Simulation summary

With PET-OMat-S (machine-learned potential), we obtain for Mg2ZnHgS4 (P-42m) a Voigt–Reuss–Hill shear modulus of 21.04 GPa, an aggregate Young's modulus Y (VRH) of 56.15 GPa, a C11 of 74.62 GPa, a C12 of 48.62 GPa, a C13 of 47.81 GPa and a C33 of 71.08 GPa.
Calculations on ordered Si0.5Ge0.5 (P4322) (+2.4% axial strain in the [001] direction) with r2SCAN meta-GGA yield an energy difference ΔE with respect to the unstrained lattice of 4.513 meV/atom and a uniaxial stress (+ tensile, − compressive) of 2.961 GPa.
Calculations on YAl2InO6 (R-3) with DD-RSH-CAM yield a computed band gap of 7.3 eV.
Calculations on B1 SrS (+0.8% axial strain in the [111] direction) with r2SCAN meta-GGA yield an energy difference ΔE with respect to the unstrained lattice of 0.345 meV/atom and a uniaxial stress (+ tensile, − compressive) of 0.570 GPa.
Calculations on CuHg2GaS4 (I-4) with PET-OMAD-S (machine-learned potential) yield a ΔH_f of -0.4 eV atom⁻¹.
Calculations on CdZn6S7 (R3m) with SevenNet-0 (machine-learned potential) yield a ΔH_f of -0.8 eV atom⁻¹.
Calculations on LaZn3Ge (I4mm) with PET-OMat-S (machine-learned potential) yield a ΔH_f of -0.5 eV atom⁻¹.
Calculations on InGa2P3 (I-4m2) (-2.4% (001) biaxial strain) with PET-OMat-S (machine-learned potential) (remark: without LO-TO splitting) yield a maximum zone-center phonon frequency (no LO-TO splitting) of 360 cm-1.
With DFT-LDA, we obtain for Mg2Cd3ZnSe6 (C222) a computed E_g (direct) of 1.016 eV.
With rMS-RPBEl, we obtain for α-rhombohedral B (-1.5% axial strain in the [11-20] direction) an energy difference ΔE with respect to the unstrained lattice of 2.454 meV/atom and a uniaxial stress (+ tensile, − compressive) of -7.113 GPa.
With r2SCAN meta-GGA, we obtain for CaNiGa6 (P4/mmm) (fixed CaAuGa6 cell) a basal-plane ρ_e-ph at 300 K of 16.04 μΩ-cm, a phonon-limited electrical resistivity ρ_c at 300 K of 50.60 μΩ-cm, an EPC constant λ of 0.557 and a 300 K electron mean free path of 7.307 nm.
Calculations on ordered Cs0.5Rb0.5BiF4 (C2) with HSE06 hybrid DFT yield a computed band gap of 6.1 eV.